First-principles data

Calculations on NiPdAg4 in Pmmm (on the lattice of PtPdAg4) with SevenNet-0 (machine-learned potential) (remark: without LO-TO splitting) yield a highest phonon wavenumber at q = 0 (without LO–TO splitting) of 160 cm^-1.
With HSE06, we obtain for disilicon dinitride oxide (Si2N2O) in Cmc21, #36 (+1.5% biaxial strain in the (001) plane) a calculated energy gap of 6.36 eV.
With PET-OMAD-S (machine-learned potential), we obtain for NaCl-type gallium(II) telluride a polycrystalline longitudinal elastic wave velocity vl of 3.548 km s⁻¹, a transverse sound velocity vt of the polycrystalline aggregate of 1.786 km s⁻¹ and a Debye temperature derived from elastic moduli of 205.8 K. In the lab, GaTe (monoclinic, C2/m) shows a Debye temperature of 158 K.
Calculations on ScSbS2 in C2/c, #15 with WC yield a DOS near EF (about ±0.2 eV) of 0.162 states/eV per atom.
With LDA, we obtain for ScMoB2 in Amm2 an E_form of -0.65 eV per atom.
Calculations on FeNb11 in Immm, #71 with PBEsol (remark: without LO-TO splitting) yield a highest phonon wavenumber at q = 0 (without LO–TO splitting) of 242 cm^-1.
Calculations on O1-nickel dioxide in P-3m1, #164 with HSE06+D3 yield a calculated energy gap of 2.66 eV.
With r²SCAN, we obtain for ScAuZnIn in F-43m an E_form of -0.51 eV per atom.